DFT results

- Hf4Ni3P8 in P-4m2: r2SCAN modulus of rigidity 81.4 GPa, Young modulus 209 GPa, transverse contraction ratio 0.29, ρ_calc 8.53 g/cc, B 162 GPa, universal anisotropic index 0.19
- LaNiCuAl in R3m: r2SCAN E_f -0.4 eV per atom
- Ba4PuN5 in I4: HSE06 calculated bandgap 1.7 eV
- MgCo2Ga in P4/mmm: r2SCAN Bader partial charge averaged over Mg sites 1.58 e, Bader partial charge averaged over Co sites -0.71 e, Bader partial charge averaged over Ga sites -0.15 e
- Ce3WN6 in Cmc21: r2SCAN E_above_hull 0.0 meV atom⁻¹, energy of cohesion 6.29 eV per atom, ρ_calc 7.61 g/cc, formation enthalpy with spin-orbit coupling -1.425 eV per atom
- ordered W0.25Mo0.75S2 in P-6m2: r²SCAN+rVV10 B/G 1.45, longitudinal wave velocity 4.49 km s⁻¹, shear-wave speed cs 2.69 km s⁻¹, mean sound velocity vm 2.98 km s⁻¹, T_Debye 338 K, amorphous limit of the lattice thermal conductivity 0.80 W/m-K
- CaMnAl11 in C2/m: r2SCAN calculated bandgap 0.0 eV
- La2ScMg3 in P4/mmm: r2SCAN orbital-resolved DOS at EF for La 5d (eV⁻¹ per La atom) 1.40, orbital-resolved DOS at EF for La 4f (eV⁻¹ per La atom) 0.13, orbital-resolved DOS at EF for Sc 3d (eV⁻¹ per Sc atom) 0.91
- BaNi6Al12 in R-3m: r2SCAN electronic density of states at the Fermi level N(EF) 0.24 per eV per atom
- ZrPdIn5 in P4/mmm: r2SCAN Bader partial charge averaged over Zr sites 1.19 e, Bader partial charge averaged over Pd sites -0.83 e, Bader partial charge averaged over In sites -0.07 e
- LaYAu3 in Cmcm: r2SCAN ωp 3.48 eV, vF,rms 3.76 ×10⁵ m/s, ρλ 16.8 ×10⁻¹⁶ Ω m², minimum unscreened plasma frequency 2.75 eV, maximum plasma energy ħω_p 3.99 eV, resistivity × MFP along the best axis 12.7 ×10⁻¹⁶ Ω m²
- MgGe2Br6 in C2/m: r²SCAN+rVV10 average volume per atom 28 Å³ per atom
- Hf4NbC5 in R-3m: r2SCAN CIELAB lightness 70, color coordinate a* 0.00, b* coordinate in CIELAB colour space 3, colour coordinate C* (CIELAB) 3
- Ba2MnS4 in I4/mmm: r²SCAN+rVV10 E_f -1.7 eV per atom
- SrPdF6 in R-3: r2SCAN ab-plane hole mass 5.2 m0, mh* along c 12 m0
- Li3UNp3S8 in R-3m: r2SCAN U atomic magnetic moment μ(U) 2.01 Bohr magnetons, Np atomic magnetic moment μ(Np) 3.64 Bohr magnetons
- LaRu2SiC in Cmcm: r2SCAN interband part of Im ε(ω) at a photon energy of 0.5 eV 59, interband part of Im ε(ω) at a photon energy of 0.75 eV 30, interband part of Im ε(ω) at a photon energy of 1 eV 26, interband part of Im ε(ω) at a photon energy of 1.25 eV 24, interband part of Im ε(ω) at a photon energy of 1.5 eV 22, interband part of Im ε(ω) at a photon energy of 2 eV 19
- Ta6VOs in I4/mmm: r2SCAN real part of the relative permittivity at 633 nm -0.63, ε″(633 nm) 21
- Rb2AuCdO in P21/m: r²SCAN+rVV10 O 2p orbital occupancy per atom 5.3, O 2p-band center vs. EF (occupied states) -2.13 eV
- LaNiAl in Pnma: r2SCAN Al 3p orbital occupancy per atom 2.1, Al 3p-band center vs. EF (occupied states) -2.49 eV
- LaPd4CuGa2 in R-3m: r2SCAN interband part of Im ε(ω) at a photon energy of 0.5 eV 92, interband part of Im ε(ω) at a photon energy of 0.75 eV 61, interband part of Im ε(ω) at a photon energy of 1 eV 39, interband part of Im ε(ω) at a photon energy of 1.25 eV 33, interband part of Im ε(ω) at a photon energy of 1.5 eV 20, interband part of Im ε(ω) at a photon energy of 2 eV 11
- Y6PuO12 in R-3: r2SCAN saturation magnetization 0.088 T
- ordered Ba0.5Sr1.5Ag in C2/m: r2SCAN average volume per atom 42 Å³ per atom
- Sr5SeS4 in C2/m: r²SCAN+rVV10 VB1–VB2 splitting 0.00 eV
- HgTeO3 in P-1: r2SCAN Bader partial charge averaged over Hg sites 1.10 e, Bader partial charge averaged over Te sites 2.35 e, Bader partial charge averaged over O sites -1.15 e
- Ca3Ga in P42/n: r2SCAN orbital-resolved DOS at EF for Ca 3d (eV⁻¹ per Ca atom) 0.41, orbital-resolved DOS at EF for Ga 4s (eV⁻¹ per Ga atom) 0.010, orbital-resolved DOS at EF for Ga 4p (eV⁻¹ per Ga atom) 0.59
- TlCu2AsBr6 in R-3: r²SCAN+rVV10 shifted to the HSE06 gap long-wavelength refractive index 2.38, ε_inf 5.65, refractive index n (λ = 589 nm) 2.69, Δn(λ → ∞) 0.216, optical birefringence at 589 nm 0.358, absorption threshold for vertical transitions at α = 1 μm⁻¹ 2.58 eV
- Ce4AmO9 in Imm2: HSE06 calculated bandgap 0.3 eV
- BaAgSb in R3m: r²SCAN+rVV10 density of states effective mass for electrons 1.8 m0, effective density of states in the conduction band at 300 K 6e+19 cm⁻³, splitting between the lowest and second-lowest conduction bands 0.44 eV, hole effective mass mp* 0.26 m0, valence-band density-of-states effective mass 0.55 m0, VB effective density of states at 300 K 1e+19 cm⁻³
- C18H12N2O4 in P-1: r²SCAN+rVV10 C 2p orbital occupancy per atom 2.7, C 2p-band center vs. VBM (occupied states) -4.54 eV, H 1s orbital occupancy per atom 0.7, H 1s-band center vs. VBM (occupied states) -5.22 eV, O 2p orbital occupancy per atom 4.4, O 2p-band center vs. VBM (occupied states) -4.02 eV
- SrLa3Mg4 in Pmmm: r2SCAN Vzz(Sr) 2.68 ×10²¹ V/m², η of the EFG at Sr 0.20, absolute value of the nuclear quadrupole coupling constant of strontium 19.7 MHz, highest zero-field quadrupole resonance frequency of the Sr nuclei 3.28 MHz
- RbK2ScV2O8 in P-3m1: r2SCAN average volume per atom 16 Å³ per atom